Simulation summary

We ran MACE-MPA-0 (machine-learned potential) on Al2Ga2SiO8 (space group C2/m) and found that its transverse wave speed c_T in a polycrystalline solid is 4.716 km/s and its Debye temperature derived from elastic moduli is 719.9 K.
When Ti4NbCo (space group P4/mmm) is calculated with DFT (PBEsol), the transverse wave speed c_T in a polycrystalline solid is 2.469 km/s and the Debye temperature derived from elastic moduli is 333.7 K.
We ran DFT (r2SCAN) on SnHf2SiO8 (space group Immm) and found that its transverse wave speed c_T in a polycrystalline solid is 3.758 km/s and its Debye temperature derived from elastic moduli is 559.4 K.
When Mn2Fe2InGa3 (space group Fmmm) is calculated with DFT (r2SCAN) (remark: not the ground state; doubtful), the transverse wave speed c_T in a polycrystalline solid is 2.712 km/s and the Debye temperature derived from elastic moduli is 367.7 K.